First-principles data

With hybrid DFT (HSE06), we obtain for Nb on Al's site in alpha-Al2O3 (R-3c) (charge -1, spin 3/2, about C3 symmetry, nucleus: Al with 6 O at 1.79 to 2.01 Å, 3.24 Å from the atom with the most spin, mean of 3 alike) a quadrupole coupling eQVzz/h of ²⁷Al of -5.32 MHz, a field-gradient asymmetry η of 0.59, a net spin on the atom (in its Voronoi cell) of 0.006 electrons, a net s spin on the atom (in its PAW sphere) of 0.001 electrons, a net p spin on the atom (in its PAW sphere) of 0.001 electrons and a net d spin on the atom (in its PAW sphere) of 0.002 electrons.